Calculated properties

Task: estimate the DFT (PBEsol) result for Fe$_{3}$AuZn$_{2}$ (P$\bar{3}$m1).
Answer: DOS within ~0.2 eV of E$_{F}$ 0.635 states/eV per atom, electron spin polarization in an energy window around E$_{F}$ -43.31 % and max. atomic spin moment m$_{s}$ 2.431 μ_B

Task: estimate the PET-OMAD-S (machine-learned potential) result for LaPd$_{2}$As$_{2}$ (I4/mmm) (+2% biaxial strain in the (001) plane).
Answer: energy difference ΔE with respect to the unstrained lattice 7.585 meV atom⁻¹ and average in-plane stress (σ$_{xx}$ + σ$_{yy}$)/2 (tensile > 0) 3.117 GPa

Q: What does vdW-DF-cx give for ordered W$_{0.5}$Mo$_{0.5}$N (Pmm2) (+1.5% uniaxial strain along [100], other dimensions held)?
A: The DOS within ~0.2 eV of E$_{F}$ is 0.531 states/eV per atom, the Fermi velocity averaged over the Fermi surface is 5.401 10⁵ m/s, the energy difference ΔE with respect to the unstrained lattice is 4.689 meV atom⁻¹ and the axial stress under uniaxial loading (tensile positive) is 9.342 GPa.

Q: What does SevenNet-0 (machine-learned potential) give for BaSnTi2O6 (Pmm2)?
A: The ΔE$_{f}$ is -2.72 eV/atom.